Computed values

Formula	Symmetry	Case	Functional	Remark	Result	measured
SiN(C(CH3)(NCH3))(CH3) adsorbed on Ru(0001)	-	-	rev-vdW-DF2	this method missed its lab check	ΔE_form (ref. CH4(g), NH3(g), SiH4(g), H2(g)) 1.47 eV	-
potassium ad-atom on a single freestanding sheet of 2H-phase WS2	-	-	rev-vdW-DF2	depends on the cell's size; not checked against measurements	E^f[D^0] with bcc K as the K reservoir -0.53 eV	-
transition state for the gas-phase abstraction reaction ScBr3 + SiH3 → ScBr2 + SiH3Br	-	doublet PES	ωB97X-D3(BJ)	-	imag. freq. (abs. value) 214 cm⁻¹; scandium–silicon interatomic distance for the additional bond joining the reactants 2.60 angstrom; Mayer bond order for the additional inter-reactant Sc-Si bond 0.58; scandium–hydrogen interatomic distance for the additional bond joining the reactants 2.30 angstrom; Mayer bond order for the additional inter-reactant Sc-H bond 0.19; net charge of the first reactant fragment from Hirshfeld population analysis -0.17 e	-
amorphous In-Ga oxide (In:Ga = 3:1)	-	O atom (neighbours Ga at 1.93 Å (which has 5 O), In at 2.08 Å (4 O), In at 2.24 Å (6 O), In at 2.30 Å (5 O); 2.91 Å from the defect) at an O vacancy (charge +1; the missing O was bonded to 3 In; nearest metals In at 2.1 Å, In at 2.3 Å, In at 2.4 Å, In at 2.8 Å and Ga at 3.7 Å)	LAK on r²SCAN geometries	not checked against measurements; a learned potential made the glass; it may ionize in a larger cell; this form is never the stable one in HSE06	¹⁷O Fermi contact term -68.2 MHz; principal ¹⁷O HFCC (smallest in magnitude) -56.9 MHz; intermediate-magnitude principal component of the oxygen-17 hyperfine interaction -57.2 MHz; ¹⁷O HFC tensor principal value of greatest magnitude -90.6 MHz	-
*SiF2I → *SiFI + *F on NiSi2(111) (Si-terminated)	-	-	harmonic transition-state theory on rev-vdW-DF2	this method missed its lab check on barriers	log10 of the forward rate constant in s⁻¹ at 200 °C 2.5; log10 of the forward rate constant in s⁻¹ at 300 °C 4.3; log10 of the forward rate constant in s⁻¹ at 400 °C 5.5; common logarithm of the rate constant of the back reaction in s⁻¹ per site, at 300 °C and unit coverages 5.2	-
rhodium monosilicide (RhSi)	Pnma, orthorhombic	-	r²SCAN+rVV10 on rescaled r²SCAN geometries	-	E_f -0.85 eV per atom	RhSi (P213): formation enthalpy = -122.17 kJ/mol
bare Mo(110) slab	-	tetrakis(ethylmethylamido)hafnium adsorbed, lateral cell area: 1.12 nm²	optB88-vdW//r²SCAN+rVV10	not checked against measurements; crowded by its periodic images	energy change on adsorption of the intact molecule (negative if bound) -3.23 eV	-
HfZrO4	Pc	C on O's site next to interstitial H, polar orthorhombic phase, Hf and Zr in alternate (001) planes, charge +3, at a 3-fold site of O, C1 symmetry, local vibrational mode: the 3rd highest of 5, a bend or wag of H across its bond to C	PBEsol at r²SCAN's lattice	the structure may be metastable in r2SCAN	ω_harm 1134 cm⁻¹	-
ZrB2	P6/mmm	Co on Zr's site, rich limits set by the pure elements or spontaneous vacancies, ignoring other compounds	r2SCAN	not checked against measurements; may not be converged with the cell's size	dissolution energy of Co from bulk Co (Zr-rich) 4.59 eV; dissolution energy of Co from bulk Co (B-rich) 1.39 eV	-
the reaction Si3H8* + Br* → SiH3SiH2SiH2* + HBr* on Si-terminated tetragonal MoSi2(112)	-	-	RPBE//rev-vdW-DF2	-	activation barrier from reactants adsorbed at infinite separation 1.54 eV	-
the gas-phase dissociation HfMeCl2 → HfMeCl + Cl	-	-	ωB97M-V//ωB97X-D3(BJ)	not checked against measurements	0 K bond dissociation energy 5.22 eV	-
wurtzite Al0.67Sc0.33N doped with 16.7% Ga on the cation sites	-	single-domain (0001) epitaxial film, -3% biaxial strain, alloy modeled by one Al24Sc16Ga8N48 SQS	PBEsol	not checked against measurements	piezoelectric constant e33 1.33 C m⁻²; piezoelectric constant e31 -0.76 C m⁻²; piezoelectric constant e15 -0.48 C m⁻²; effective piezoelectric stress coefficient e31,f of a clamped film -1.40 C m⁻²	-